DFT results

| formula | space group | case | method | result |
|---|---|---|---|---|
| Ca2Si3O8 | C2/m, monoclinic | +1% biaxial strain in the (001) plane | DFT (r2SCAN) | median energy of optical excitations 13.06 eV; strain energy 1.347 meV atom⁻¹; average in-plane stress (tensile positive) 2.338 GPa |
| Lu2O3 | Cmcm, orthorhombic | - | DFT (r2SCAN) | median energy of optical excitations 9.450 eV |
| Mg2SiO4 | P-3m1 | -2.25% uniaxial strain along [1-100], other dimensions held | DFT (PBEsol) | median energy of optical excitations 11.97 eV; strain energy 3.514 meV atom⁻¹; uniaxial tensile stress (negative in compression) -4.474 GPa |
| Ag2CaSiS4 | Pmn21 | - | TASK | median energy of optical excitations 7.598 eV |
| W3MoO12 | I4mm, tetragonal | -2.4% uniaxial strain along [100] | TASK | median energy of optical excitations 5.713 eV |
| In2Al6Sb5As3 | P3m1, trigonal | -1.5% biaxial strain in the (0001) plane | DFT (r2SCAN) | median energy of optical excitations 4.078 eV; strain energy 5.255 meV atom⁻¹; average in-plane stress (tensile positive) -2.022 GPa |
| Rb2TlPO4 | Imm2, orthorhombic | on the lattice of K2TlPO4 | DFT (PBEsol) | median energy of optical excitations 9.323 eV |
| CuNbO3 | P21/c, monoclinic | -1% biaxial strain in the (001) plane | DFT (r2SCAN) | median energy of optical excitations 3.509 eV; strain energy 1.975 meV atom⁻¹; average in-plane stress (tensile positive) -2.674 GPa |
| Au4TeSeS6 | P1, triclinic | - | DFT (r2SCAN) | median energy of optical excitations 3.728 eV |
| In2Al5Sb6As | R3m, rhombohedral | - | LAK | median energy of optical excitations 3.833 eV |
| Ga6As3P2Sb | Cm, monoclinic | - | DFT (PBEsol) | median energy of optical excitations 2.987 eV |
| Mg2PbZnSe4 | Pm | - | DFT (r2SCAN) | median energy of optical excitations 5.141 eV |
| Fr2NiH4 | I4/mmm, tetragonal | - | DFT (r2SCAN) | median energy of optical excitations 7.054 eV |
| RbAs4N3O6 | P6/mmm, hexagonal | on the lattice of KAs4N3O6 | SOGGA | median energy of optical excitations 7.066 eV |
| AgGaO2 | Pna21, orthorhombic | +5.4% shear strain between [001] and [010] | DFT (PBEsol) | median energy of optical excitations 4.022 eV; strain energy 2.297 meV atom⁻¹; shear component of the stress tensor 1.009 GPa |
| Na2Li2TiS2O2 | C2/m | at 16 GPa | DFT (r2SCAN) | median energy of optical excitations 4.732 eV |
| PbS | Cmcm, orthorhombic | at 4 GPa | HSE06+BSE | median energy of optical excitations 3.177 eV |
| CsTaF6 | R-3m, rhombohedral | - | DFT (PBEsol) | median energy of optical excitations 12.53 eV |
| Y5AgSe8 | I-4, tetragonal | +3.38% shear strain between [001] and [100] | N12 | median energy of optical excitations 3.960 eV; strain energy 2.348 meV atom⁻¹; shear component of the stress tensor 0.987 GPa |
| C3H3BrO2 | Cmc21, orthorhombic | - | OFR2 | median energy of optical excitations 8.255 eV |
| MgO | P3m1, trigonal | on the lattice of ZnO | DFT (PBEsol) | median energy of optical excitations 8.955 eV |
| AgAuS | Ima2, orthorhombic | - | TPSS | median energy of optical excitations 3.574 eV |
| Sr3MoO6 | C2/m, monoclinic | at 5 GPa | mBEEF | median energy of optical excitations 8.129 eV |
| Cu2B2S3Se | Pc | +3% uniaxial strain along [100] | DFT (r2SCAN) | median energy of optical excitations 5.598 eV; strain energy 6.832 meV atom⁻¹; uniaxial tensile stress (negative in compression) 5.060 GPa |